{"formula": "TiSi2O6", "sg": "C2", "xc": "PBEsol", "theoretical largest Eg near the Fermi energy [eV]": 4.311, "theoretical occupied-unoccupied gap [eV]": 4.311}
{"formula": "(11-20)-oriented HgMgTe2 surface", "sg": "R3m", "case": "4.6 Å film", "xc": "r2SCAN", "ionization potential [eV]": 5.7}
{"formula": "GaAlNAs", "sg": "R3m", "xc": "PBEsol", "density of electronic states g(E) within roughly 0.4 eV on either side of the Fermi level [states/eV per atom]": 0.157}
{"formula": "MgCdS2", "sg": "P3m1", "case": "neutral Mg-on-Cd antisite, 36-atom cell", "xc": "PBE", "average outward relaxation of the first-neighbor shell around the defect [Å]": -0.087, "greatest distance moved by any host atom [Å]": 0.097}
{"formula": "Cd2ZnTe3", "sg": "Cm", "case": "Sb on the Zn site (Sb_Zn), 1 in 5", "xc": "PBEsol", "a-axis lattice constant [Å]": 7.793, "b lattice parameter [Å]": 13.60, "c-axis lattice parameter [Å]": 4.624, "mean distance between the dopant and its 4 nearest neighbours [Å]": 2.982, "ΔV_atom/V_atom [%]": 2.672}
{"formula": "WMo2ReSe8", "sg": "Imm2", "xc": "optB88-vdW", "remark": "doubtful: it includes the strain energy of another functional's geometry", "formation enthalpy [eV/atom]": -0.5}
{"formula": "Hg2SeTe", "sg": "R3m", "xc": "Stillinger-Weber (force field)", "volume per atom [Å3/atom]": 31}
{"formula": "C14 ZrOs2", "xc": "PBEsol", "theoretical band gap [eV]": 0.0, "expt.": "band gap 0 eV (C14, a metal, no gap)"}
{"formula": "SrBiSbO6", "sg": "P312", "xc": "PBEsol+D3(BJ)", "volume per atom [Å3/atom]": 15}
{"formula": "CdIn2Se2S2", "sg": "C2", "xc": "PBEsol", "volume per atom [Å3/atom]": 27}
{"formula": "SiO2", "sg": "P1", "case": "Ge on the Si site (Ge_Si) (site 1 of 4), 1 in 8", "xc": "PBEsol", "remark": "doubtful", "a-axis lattice constant [Å]": 4.954, "c-axis lattice parameter [Å]": 7.085, "mean distance between the dopant and its 4 nearest neighbours [Å]": 1.745, "ΔV_atom/V_atom [%]": 1.128}
{"formula": "MgCd5Te5Se", "sg": "Cm", "xc": "PBE", "density [g/cm³]": 5.189, "mean NN distance [Å]": 2.771, "a-axis lattice constant [Å]": 7.978, "b lattice parameter [Å]": 13.84, "c-axis lattice parameter [Å]": 7.555, "conventional unit-cell parameter β [deg]": 90.05}